Cd2Be3Se4S (space group Cmc21), neutral Cd vacancy, Cd-rich
functional: r²SCAN+rVV10
defect formation enthalpy ΔHf: 3.94 eV

Sc3GeN2 (space group P63/mmc), neutral vacant N site (VN), at the N-rich extreme
functional: r2SCAN meta-GGA
defect formation enthalpy ΔHf: 5.02 eV

Zr3O3N2 (space group Cmcm), neutral vacant O site (VO), at the O-rich extreme
functional: r2SCAN meta-GGA
defect formation enthalpy ΔHf: 6.48 eV

Cd2ScTaO6 (space group P21/c), neutral O vacancy, O-rich
functional: r2SCAN meta-GGA
defect formation enthalpy ΔHf: 4.89 eV

KBaPdTaO6 (space group R3m), neutral vacant O site (VO), at the O-rich extreme
functional: r²SCAN+rVV10
defect formation enthalpy ΔHf: 2.17 eV

beta-BiNbO4, neutral vacant O site (VO), at the O-rich extreme
functional: r2SCAN meta-GGA
defect formation enthalpy ΔHf: 4.09 eV

Sr8CuNiFe2Ge4O24 (space group P4mm), neutral vacant O site (VO), at the O-rich extreme
functional: r2SCAN meta-GGA
defect formation enthalpy ΔHf: -0.05 eV

strontium protactinium nitride (Sr2PaN3) (space group Fddd), neutral vacant N site (VN), at the N-rich extreme
functional: r2SCAN meta-GGA
defect formation enthalpy ΔHf: 3.62 eV

hafnium antimonide (Hf2Sb) (space group I4/mmm), neutral vacant Hf site (VHf), at the Hf-rich extreme
functional: r2SCAN meta-GGA
defect formation enthalpy ΔHf: 0.77 eV

Mg2NiIr2Ga intermetallic (space group Cmcm), neutral vacant Mg site (VMg), at the Mg-rich extreme
functional: r2SCAN meta-GGA
defect formation enthalpy ΔHf: 2.51 eV

CsTaTeO6 (space group Imma), neutral vacant O site (VO), at the O-rich extreme
functional: HSE06 hybrid DFT
defect formation enthalpy ΔHf: 2.41 eV

cobalt copper aluminum germanide (Co21Cu6Al25Ge2) (space group R-3m), neutral vacant Co site (VCo), at the Co-rich extreme
functional: r2SCAN meta-GGA
defect formation enthalpy ΔHf: 0.23 eV

lead hafnium oxide (PbHfO3) (space group R-3), neutral vacant O site (VO), at the O-rich extreme
functional: r2SCAN meta-GGA
defect formation enthalpy ΔHf: 5.53 eV

lithium magnesium niobium oxide (Li3Mg2NbO6) (space group Fddd), neutral vacant Nb site (VNb), at the Nb-rich extreme
functional: r2SCAN meta-GGA
defect formation enthalpy ΔHf: 16.58 eV

Ag2Be3O4 (space group R-3m), neutral O vacancy, O-rich
functional: r2SCAN meta-GGA
defect formation enthalpy ΔHf: 4.36 eV

strontium niobium oxide (SrNb8O14) (space group Pbam), neutral vacant Nb site (VNb), at the Nb-rich extreme
functional: r2SCAN meta-GGA
defect formation enthalpy ΔHf: 3.70 eV

Sc2HfSiO4(AsO4)2 (space group Imma), neutral O vacancy, O-rich
functional: r2SCAN meta-GGA
defect formation enthalpy ΔHf: 1.99 eV

Mg7Pt9 intermetallic (space group P4/mmm), neutral vacant Pt site (VPt), at the Pt-rich extreme
functional: r2SCAN meta-GGA
defect formation enthalpy ΔHf: 1.10 eV

NaCaMnV2(PO4)3 (space group C2/c), neutral vacant Mn site (Va_Mn), at the Mn-rich extreme
functional: r²SCAN+U
defect formation enthalpy ΔHf: 0.99 eV

yttrium indium nitride (Y4InN3) (space group P63/mmc), neutral vacant In site (VIn), at the In-rich extreme
functional: r2SCAN meta-GGA
defect formation enthalpy ΔHf: 2.25 eV

lithium cadmium titanium telluride (Li2CdTiTe4) (space group I-42m), neutral vacant Cd site (VCd), at the Cd-rich extreme
functional: r²SCAN+rVV10
defect formation enthalpy ΔHf: 3.00 eV

Al2Ge3Se2 (space group R-3m), neutral vacant Se site (VSe), at the Se-rich extreme
functional: r²SCAN+rVV10
defect formation enthalpy ΔHf: 4.20 eV

ordered Hg0.5Cd0.5In2Se4 (space group F-43m), neutral vacant In site (VIn), at the In-rich extreme
functional: r²SCAN+rVV10
defect formation enthalpy ΔHf: 4.14 eV

lanthanum cobalt hafnium oxide (La2CoHfO6) (space group P21/c), neutral vacant O site (VO), at the O-rich extreme
functional: r²SCAN+U
defect formation enthalpy ΔHf: 6.58 eV

lutetium indium sulfide (LuInS2) (space group R-3m), neutral vacant S site (VS), at the S-rich extreme
functional: r²SCAN+rVV10
defect formation enthalpy ΔHf: 4.04 eV

ruthenium molybdenum telluride (RuMo2Te4) (space group P-1), neutral vacant Mo site (VMo), at the Mo-rich extreme
functional: r²SCAN+rVV10
defect formation enthalpy ΔHf: 2.66 eV

TaBO4 (space group I41/amd), neutral Ta vacancy, Ta-rich
functional: r2SCAN meta-GGA
defect formation enthalpy ΔHf: 18.81 eV

zinc tantalum oxide (Zn4Ta2O9) (space group P-3c1), neutral vacant O site (VO), at the O-rich extreme
functional: HSE06 hybrid DFT
defect formation enthalpy ΔHf: 4.64 eV

grossite (CaAl4O7), neutral vacant Al site (VAl), at the Al-rich extreme
functional: r2SCAN meta-GGA
defect formation enthalpy ΔHf: 12.50 eV

calcium gold antimonide (Ca5Au2Sb) (space group I4/mcm), neutral vacant Ca site (VCa), at the Ca-rich extreme
functional: r2SCAN meta-GGA
defect formation enthalpy ΔHf: 0.93 eV

Si12C11 (space group C222), neutral vacant Si site (VSi), at the Si-rich extreme
functional: r2SCAN meta-GGA
defect formation enthalpy ΔHf: 5.24 eV

zinc sulfide (Zn16S15) (space group I-43m), neutral vacant Zn site (VZn), at the Zn-rich extreme
functional: r2SCAN meta-GGA
defect formation enthalpy ΔHf: 1.11 eV